Calculated properties

the reaction MoCl5(g) + 5/2 CH3CH2OH(g) → Mo(s) + 5/2 CH3CHO(g) + 5 HCl(g) | ωB97M-V with measured sublimation enthalpies (remark: this method missed its lab check) | 298 K reaction enthalpy: 0.76 eV
reaction Ru(tmm)(CO)3(g) + SiCl4(g) → Ru(s) + SiCl2(g) + 2 C2H2(g) + 3 CO(g) + 2 HCl(g), tmm: trimethylenemethane | CCSD(T) with measured sublimation enthalpies | 298 K reaction enthalpy: 8.51 eV